First-principles data

Calculations on the band of the skeletal bend at C bonded to O and Ru (mixed with the skeletal bend at Ru bonded to seven C and O; the 3rd highest in wavenumber of 3 such; one mode per cell) at the reacting site after the step O-H* + RuCpEt(CO)2 → O-Ru(C5H5)(CO)2* + C2H6 on α-cristobalite SiO₂(101) surface with 4.9 single silanol groups per nm² (1.6 nm² cell) with DFT (PBEsol) (remark: not checked against measurements; the product may have lower forms) yield a per-cell infrared absorption intensity for light polarized normal to the surface of 6.7 km/mol.